First-principles data

## Zn2Pd9W in P4/mmm, No. 123, substitutional In impurity at the Pd site (InPd) (site 2 of 4), substituted fraction x = 1/36
r²SCAN results
unit-cell parameter a: 3.881 Å
c-axis length: 11.76 Å
doped-site bond distance d_avg, averaged over the 12 nearest neighbours: 2.780 Å
change in average atomic volume: 0.615 %

## LaZn3Si in I4mm
r²SCAN results
average volume per atom: 18.7 Å3/atom

## CoTa2 in I4/mcm, No. 140, (1 0 0) slab, 6.1 Å slab
r2SCAN+rVV10 results
calculated band-gap energy: 0.00 eV
experimental value: bulk CoTa2 (C16, I4/mcm): band gap 0 eV (a metal, no gap)

## InAl3B4As8 in Cm
HISS results
electronic DOS in a window of about ±0.4 eV centered on the Fermi energy: 0.020 states/eV per atom

## Pd2Au4In5Sn3 in P1
GGA-PBEsol results
average volume per atom: 21.9 Å3/atom

## SnN2 in Pa-3, neutral H interstitial, 24-atom cell
rVV10 results
calculated largest spacing between adjacent energy levels near the Fermi level: 0.569 eV
calculated energy gap between occupied and unoccupied states: 0.000 eV

## Fr2SnI4 in I4/mmm, (100) surface, 12.3 Å film
HSE results
CBM depth below vacuum: 3.16 eV

## Li2O, (311) film, about 14 Å thick
GGA-PBEsol results
ionization energy: 4.22 eV

## YAgS2 in C2/m
revM06 results
calculated largest spacing between adjacent energy levels near the Fermi level: 4.674 eV
calculated energy gap between occupied and unoccupied states: 4.674 eV

## AlV2N in R-3m, No. 166, neutral Al monovacancy (v(Al)), 28-site supercell
PBEsol+DMFT results
largest local d moment surviving at long times in the paramagnet: 0.359 Bohr magnetons
maximum instantaneous local moment of a d shell: 1.868 Bohr magnetons

## lanthanum fluorosulfide (LaSF) in P-6m2, No. 187, (11-20) slab, 16.4 Å slab
DFT-LDA results
remark: doubtful: it includes the strain energy of another functional's geometry
surface energy γ: 1.09 J/m^2

## NiCdRb2F6 in Fm-3m, No. 225, neutral Cu interstitial (Cu(i)), 30-site supercell
r²SCAN results
remark: not the ground state
largest displacement of a host atom: 1.163 Å